{"formula": "bare, unpassivated (-111) surface of the monoclinic polymorph of HfO₂", "case": "surface Hf atom (bonded to 6 O and H, and to C of the adsorbate; 1.5 Å below the adsorbate-free surface's top heavy atom) beside intact adsorbed HfCp(NMe2)3, coverage 0.76 per nm²", "xc": "r2SCAN on r2SCAN+rVV10 geometries", "ground-state Bader charge of Hf [e]": 2.60, "final-state partial charge on Hf from Bader analysis, including the charge of the core hole [e]": 2.73}